1. rhombohedral Ni4Sn7As6 (R-3, no. 148): r²SCAN net spin moment 0.00 μB/atom
2. GdSiB (P-6m2): PBE net spin moment 0.00 μB/atom
3. orthorhombic HgCdAsBr (Pmma, no. 51): r²SCAN+rVV10 calculated band gap 1.53 eV
4. elpasolite-type Rb2NaAlF6 (Fm-3m): PBE enthalpy of formation -3.16 eV atom⁻¹
5. tetragonal HfWO5 (P4/nmm, no. 129): HSE06 calculated band gap 4.01 eV
6. rhombohedral ordered K0.5Na2.5Bi (R-3m, no. 166): r²SCAN+rVV10 net spin moment 0.00 μB/atom
7. B19 TiAu (Pmma): r²SCAN density ρ 12.05 g/cm3, energy above the convex hull of competing phases -23 meV per atom, cohesive energy of the solid 4.53 eV atom⁻¹, N(E_F) 0.77 per eV per atom
8. MgAl2Se4 (R-3m): a fit to the RPA's screening (on r²SCAN's bands) screening parameter μ 1.19 Å⁻¹
9. triclinic HfTaNbO7 (P1, no. 1): HSE06 with spin-orbit coupling calculated band gap 3.72 eV
10. tetragonal ScNi4B2 (I41/amd, no. 141): r²SCAN enthalpy of formation -0.48 eV atom⁻¹
11. Li2BaSiSe4 (I-42m): HSE06 calculated minimum direct band gap 2.81 eV [expt.: band gap 2.47 eV (tetragonal)]
12. NaCl-type HoTe: r²SCAN (remark: 4f levels left out) calculated band gap 0.00 eV